Simulation summary

With PET-OMat-S (machine-learned potential), we obtain for TiPt7Si5Ge3 (Pm, #6) a frequency of the lowest Γ-point optical mode (negative values denote imaginary frequencies) of 29.89 cm^-1.
Calculations on GeSi5 (P-3m1, #164) with LDA yield a frequency of the lowest Γ-point optical mode (negative values denote imaginary frequencies) of 56.75 cm^-1.
Calculations on B3P2N (Cmc21, #36) with PBEsol yield a frequency of the lowest Γ-point optical mode (negative values denote imaginary frequencies) of 201.2 cm^-1.
Calculations on an ultrathin sheet of As with LDA yield a frequency of the lowest Γ-point optical mode (negative values denote imaginary frequencies) of 254.3 cm^-1.
With PBE+D3(BJ), we obtain for SnPtS4 (P2/m, #10) (at 2 gigapascals) a frequency of the lowest Γ-point optical mode (negative values denote imaginary frequencies) of 103.0 cm^-1.
Calculations on Cu6AlPb (Pmm2, #25) with PET-OMAD-S (machine-learned potential) yield a frequency of the lowest Γ-point optical mode (negative values denote imaginary frequencies) of 81.85 cm^-1.
With revPBE+D3(BJ), we obtain for SrSn2As2 (R-3m, #166) a frequency of the lowest Γ-point optical mode (negative values denote imaginary frequencies) of 70.83 cm^-1.
With PBEsol, we obtain for SiC7 (P-43m, #215) a frequency of the lowest Γ-point optical mode (negative values denote imaginary frequencies) of 522.2 cm^-1 and an average high-frequency dielectric constant of 6.519.
Calculations on Ga2AlPAs2 (Imm2) with GFN1-xTB (tight binding) yield a frequency of the lowest Γ-point optical mode (negative values denote imaginary frequencies) of 63.98 cm^-1.
Calculations on Ge3Si (P-6m2, #187) (ε_[0001] = +1%, uniaxial) with PET-OMAD-S (machine-learned potential) yield a frequency of the lowest Γ-point optical mode (negative values denote imaginary frequencies) of 51.60 cm^-1.
Calculations on Ca2OsH6 (Fm-3m, #225) (+2% biaxial strain parallel to (110), zero out-of-plane strain) with PBEsol yield a frequency of the lowest Γ-point optical mode (negative values denote imaginary frequencies) of 155.8 cm^-1.
With PBEsol, we obtain for NbP (I41md, #109) a frequency of the lowest Γ-point optical mode (negative values denote imaginary frequencies) of 185.4 cm^-1.
With PBEsol, we obtain for Bi2O2Se (I4/mmm) (-1.5% uniaxial strain along [001]) a frequency of the lowest Γ-point optical mode (negative values denote imaginary frequencies) of 56.64 cm^-1.
Calculations on a sheet of KBr with LDA yield a frequency of the lowest Γ-point optical mode (negative values denote imaginary frequencies) of 31.16 cm^-1.
Calculations on cubic BaTiO3 (shear strain of +2.25% between the [110] and [001] directions) with PBEsol (remark: doubtful) yield a frequency of the lowest Γ-point optical mode (negative values denote imaginary frequencies) of -183.3 cm^-1.
Calculations on Al2CoCu (P4/mmm) with MACE-MPA-0 (machine-learned potential) yield a frequency of the lowest Γ-point optical mode (negative values denote imaginary frequencies) of 132.1 cm^-1.